Computed values

Nb3ZrO8 [Cmmm], +2.4% biaxial strain in the (010) plane
functional: DFT-r2SCAN
strain-induced change in total energy: 19.55 meV atom⁻¹
mean biaxial stress (tension positive): 12.24 GPa